DFT results

r²SCAN run on monoclinic W5Cr2 (C2/m, #12) finished: mean distance from the Cr site to its 8 nearest neighbours = 2.654 Å